ordered Pb$_3$Hg$_{0.5}$Zn$_{0.5}$Te$_4$ [P2/m] by optB88-vdW -> hole mass (harmonic mean over directions) 0.376 m_e
ordered BeI$_{1.25}$Br$_{0.75}$ [P1] by r2SCAN+D3(BJ) -> hole mass (harmonic mean over directions) 2.949 m_e
Ga$_5$C$_3$N [P6$_3$mc], lattice parameters set to Al$_5$C$_3$N values by PBEsol -> hole mass (harmonic mean over directions) 0.505 m_e
Cs$_4$P$_3$Cl$_3$ [Cm] by LAK (remark: doubtful) -> hole mass (harmonic mean over directions) 7.443 m_e
SrTiO$_3$ [R3m], lattice parameters set to BaTiO$_3$ values by PBEsol -> hole mass (harmonic mean over directions) 1.343 m_e
Tl$_2$AuCuO$_2$ [C2/m] by PBE+U+D4 (remark: doubtful: it relaxed to a cell whose proportions differ from the given one's by over 8%) -> hole mass (harmonic mean over directions) 0.963 m_e, shear modulus (Hill average) 5.48 GPa, Young's modulus (Hill average) 15.18 GPa, Poisson's ratio (Hill average) 0.386, longitudinal speed of sound in a polycrystal 1.806 km/s
BaSnO$_3$ [I4/m] by PBE -> hole mass (harmonic mean over directions) 4.894 m_e
ordered BiIn$_{0.5}$Ga$_{0.5}$O$_3$ [P$\bar{6}$m2], at a pressure of 6 GPa by PBE -> hole mass (harmonic mean over directions) 1.317 m_e
ordered PbTi$_{0.5}$Hf$_{0.5}$O$_3$ [Amm2], at a pressure of 3 GPa by PBEsol -> hole mass (harmonic mean over directions) 0.514 m_e
B1 BaO by PBE -> hole mass (harmonic mean over directions) 1.071 m_e, shear modulus (Hill average) 37.64 GPa, Young's modulus (Hill average) 95.38 GPa, elastic constant C11 121.0 GPa, elastic constant C12 41.91 GPa; vs expt.: shear modulus = 36 GPa (298 K), C11 = 122 GPa (cubic, single crystal, 298 K), C12 = 48.1 GPa (single crystal, 293 K, ultrasonic)
PdTe$_2$, 2D slab, biaxial in-plane strain ε = +2% by GLLB-SC (remark: doubtful) -> hole mass (harmonic mean over directions) 0.788 m_e
GaAlO$_3$ [Pmn2$_1$], (001) biaxial strain, ε = +0.5% by PBEsol (remark: doubtful) -> hole mass (harmonic mean over directions) 2.468 m_e